First-principles data

| crystal | symmetry | case | functional | remark | result |
|---|---|---|---|---|---|
| zirconium dioxide | No. 14 | baddeleyite form, lattice parameters a < b < c, monoclinic angle β = 99°, under (110)[001̄] shear stress only | RPBE | not checked against measurements | engineering shear strain γ at the ideal shear strength 7.0 % |
| zinc-blende SiGe | - | Co at the Si position, quasi-Td defect in the ordered alloy, charge q = -2, spin state S = 3/2 | DD-PBE0 on HSE06 geometries | - | total spin population on the Co atoms 2.10 electrons; total spin population on the Ge atoms 0.50 electrons; total spin population on the Si atoms 0.40 electrons |
| O vacancy decorated with 2 F atoms near the (001) interface of monoclinic HfO₂ on amorphous SiO₂ | - | 0.6 Å from interface 1 on the amorphous SiO₂ side | HISS | one site in one model; not checked against measurements | binding energy (positive if bound) relative to 2 free F atoms (Fermi level at mid-gap of monoclinic HfO2) 8.20 eV; binding energy (positive if bound) relative to 2 free F atoms (Fermi level at the CBM of monoclinic HfO2) 11.84 eV |
| amorphous indium gallium zinc oxide with an atomic ratio of In:Ga:Zn = 3:2:1 | - | O atom (of a hydroxyl; neighbours Ga at 1.96 Å (which has 4 O), Zn at 2.07 Å (4 O), Ga at 2.09 Å (4 O); H at 0.980 Å; 0.98 Å from the defect) at interstitial H (charge -1; as a hydroxyl; nearest metals Ga at 2.3 Å, Ga at 2.6 Å, Zn at 2.6 Å, Ga at 2.7 Å and In at 2.9 Å) | HSE06 ΔSCF on r²SCAN geometries | a learned potential made the glass; it may ionize in a larger cell; metals trap two of the electrons, and in HSE06 such forms are almost never as stable as charge +1; without the cell's charged background, about 0.2 eV higher per unit of positive charge | ΔEB(O 1s) with respect to the pristine-film O average 2.40 eV |